Formula  System  Method  Remark  Result
intermediate of the gas-phase ligand exchange Ni(dmap)2 + AlH3 → NiH(dmap) + AlH2(dmap)  singlet, with both the old and the new bonds, off the path; dmap: 1-dimethylamino-2-propoxide  ωB97X-D3(BJ)  spin-contaminated  Al-O distance (bond that the reaction forms) 1.74 Å; Al-O Mayer bond order (bond that the reaction forms) 0.99
second TS in the aqueous Al-O bond-breaking reaction between H₃PO₄ and the Al(OH)F(H₂O)-OAl(OH)₂(H₂O) cluster model of Al₂O₃  3 further explicit waters, etchant at 1 mol/L, a path on which the metal first binds the new group; at this point: Al-O breaks  B3LYP-D4/C-PCM  -  Al-O distance (bond to the leaving group) 3.005 Å; magnitude of the imaginary frequency 48 cm-1
product complex of the gas-phase ligand exchange Al(CH3CH(CH3)O)(CH3)2 + SiCl(CH3)3 → Al(CH3)2Cl + Si(CH3)3(OCH(CH3)2)  singlet state  ωB97X-D3(BJ)  -  Al-O distance (bond that the reaction breaks) 1.95 Å; Al-O Mayer bond order (bond that the reaction breaks) 0.47; Si-Cl distance (bond that the reaction breaks) 3.71 Å; Si-Cl Mayer bond order (bond that the reaction breaks) 0.03; Al-Cl distance (bond that the reaction forms) 2.17 Å; Al-Cl Mayer bond order (bond that the reaction forms) 0.99
the gas-phase protolysis AlH(CH3O)(CH3) + CH3OH → AlH(CH3O)2 + CH4  -  ωB97X-D3(BJ)  -  Al-O distance (new bond in the first product) 1.69 Å; Al-O Mayer bond order (new bond in the first product) 1.15; Hirshfeld charge on the Al in the first product 0.63 e; H-C distance (new bond in the second product) 1.10 Å; H-C Mayer bond order (new bond in the second product) 1.00